Calculated properties

A neutral In vacancy (site 2 of 2) in In2Al2P3As in P3m1 (32-atom cell) was studied in r²SCAN, where its average outward relaxation of the first-neighbor shell around the defect equals -0.140 angstrom and its largest displacement of a host atom equals 0.229 angstrom.

the CdHgS2 (010) surface in Pmc2_1 (14.3 Å thick film) was studied in HSE06, where its theoretical energy gap equals 1.63 eV.

Within PET-MAD-S 1.6 (machine-learned potential), the (010) surface of Pt5Al in Cmmm (17.5 Å film) is found to have a surface formation energy of 1.84 J m⁻².

A neutral Ru antisite on the Sc site in ScZrRu2 in Fm-3m (32-site supercell) was studied in r²SCAN, where its average outward relaxation of the first-neighbor shell around the defect equals -0.051 angstrom and its largest displacement of a host atom equals 0.051 angstrom.